Computed values

[MACE-MPA-0 (machine-learned potential)] Ti2N2O [Cmc21], (010) surface, 12.1 Å film: surface formation energy = 1.21 J/m2
[DFT (PBEsol)] SrAuSi₃ [I4mm, #107], (1 0 0) surface, 6.6-Å-thick slab: surface formation energy = 0.89 J/m2
[DFT (PBE)] SrAuBi [P6₃/mmc, #194], (112̄0) surface, 7.3-Å-thick slab: surface formation energy = 0.55 J/m2
[DFT (PBEsol)] fluorite-type PtAl₂ [Fm3̄m, #225], (1 1 0) surface, 16.8-Å-thick slab (remark: doubtful: it includes the strain energy of another functional's geometry): surface formation energy = 1.50 J/m2
[DFT (PBE)] CuAl₃ [P3̄m1, #164], (101̄0) surface, 7.3-Å-thick slab (remark: doubtful: it includes the strain energy of another functional's geometry): surface formation energy = 0.65 J/m2
[rev-vdW-DF2] NbAs [I4₁md, #109], (1 0 0) surface, 5.2-Å-thick slab (remark: doubtful: it includes the strain energy of another functional's geometry): surface formation energy = 2.55 J/m2
[MEAM (force field)] MgAl [R3̄m, #166], (101̄0) surface, 6.1-Å-thick slab: surface formation energy = 0.73 J/m2
[DFT (PBE)] TaNbAsP [Imm2], (010) surface, 5.1 Å film: surface formation energy = 2.52 J/m2
[DFT (PBE)] HfZrC2 [R-3m], (10-10) surface, 3.8 Å film (remark: doubtful: it includes the strain energy of another functional's geometry): surface formation energy = 2.77 J/m2
[r2SCAN meta-GGA] alpha-NaFeO2 [R-3m], (11-20) surface, 6.1 Å film (remark: not the ground state; doubtful: it includes the strain energy of another functional's geometry): surface formation energy = 1.12 J/m2
[DFT (PBE)] YNbO₄ [P2/c, #13], (0 0 1) surface, 7.9-Å-thick slab (remark: doubtful: it includes the strain energy of another functional's geometry): surface formation energy = 0.82 J/m2
[DFT-LDA] Ga3PAs2 [Imm2], (010) surface, 12.0 Å film (remark: doubtful: it includes the strain energy of another functional's geometry): surface formation energy = 0.80 J/m2
[PBE+D4] B8 MgTe, (101̄0) surface, 14.5-Å-thick slab: surface formation energy = 0.65 J/m2
[r2SCAN+SOC] Pt₃Se₂Te₄ [Cm, #8], (0 1 0) surface, 7.9-Å-thick slab (remark: doubtful: it includes the strain energy of another functional's geometry): surface formation energy = 0.80 J/m2
[MACE-MPA-0 (machine-learned potential)] GaBi [P4/nmm, #129], (0 0 1) surface, 14.1-Å-thick slab: surface formation energy = 0.12 J/m2
[DFT-LDA] PdNiSi₂ [Pmc2₁, #26], (0 1 0) surface, 5.9-Å-thick slab (remark: doubtful: it includes the strain energy of another functional's geometry): surface formation energy = 2.18 J/m2
[r2SCAN meta-GGA] Zr₂N [P4₂/mnm, #136], (1 0 0) surface, 13.4-Å-thick slab: surface formation energy = 2.54 J/m2
[DFT (PBEsol)] hcp Sc, (101̄0) surface, 11.5-Å-thick slab (remark: doubtful: it includes the strain energy of another functional's geometry): surface formation energy = 1.29 J/m2
[DFT (PBE)] CoCu₃Sn₄ [P3̄m1, #164], (101̄0) surface, 10.4-Å-thick slab (remark: doubtful: it includes the strain energy of another functional's geometry): surface formation energy = 0.90 J/m2
[PBEsol+D3(BJ)] wurtzite AlSb [P6₃mc, #186], (112̄0) surface, 8.7-Å-thick slab (remark: doubtful: it includes the strain energy of another functional's geometry): surface formation energy = 0.77 J/m2
[r2SCAN meta-GGA] Ti₃Ta₂NbC₆ [C2/m, #12], (1 0 0) surface, 14.0-Å-thick slab (remark: doubtful: it includes the strain energy of another functional's geometry): surface formation energy = 3.71 J/m2
[DFT (PBEsol)] rhombohedral LaAlO₃, (112̄0) surface, 10.7-Å-thick slab: surface formation energy = 1.42 J/m2
[WC] LaOs₂Si₂ [I4/mmm, #139], (1 0 0) surface, 4.2-Å-thick slab (remark: doubtful: it includes the strain energy of another functional's geometry): surface formation energy = 2.32 J/m2
[rigid-ion Morse (force field)] rocksalt ZnO [Fm3̄m, #225], (1 1 0) surface, 4.5-Å-thick slab: surface formation energy = 1.98 J/m2
[DFT (PBEsol)] InGaNAs [P3m1], (11-20) surface, 5.4 Å film: surface formation energy = 0.19 J/m2
[MACE-MPA-0+D3(BJ) (machine-learned potential)] ordered Hf₀.₅Zr₀.₅O₂ [I4₁/a, #88], (1 1 0) surface, 3.5-Å-thick slab: surface formation energy = 1.17 J/m2
[DFT (PBE)] HfAuGa [P6̄m2, #187], (112̄0) surface, 6.7-Å-thick slab: surface formation energy = 1.47 J/m2
[DFT (PBEsol)] Ti [Fm-3m], (001) surface, 10.1 Å film: surface formation energy = 1.77 J/m2; vs observed: Ti (P63/mmc): mean surface energy = 1.7 J/m²
[SevenNet-0 (machine-learned potential)] HfTiSi2 [Pmc21], (010) surface, 15.3 Å film: surface formation energy = 2.12 J/m2
[PET-OMAD-S (machine-learned potential)] Co2NiSi6 [Immm], (100) surface, 5.7 Å film: surface formation energy = 1.88 J/m2
[DFT (PBE)] zincblende CdTe [F4̄3m, #216], (1 1 0) surface, 11.3-Å-thick slab: surface formation energy = 0.21 J/m2
[r2SCAN meta-GGA] Cd₃MgZn₂O₆ [P31m, #157], (101̄0) surface, 10.1-Å-thick slab: surface formation energy = 0.81 J/m2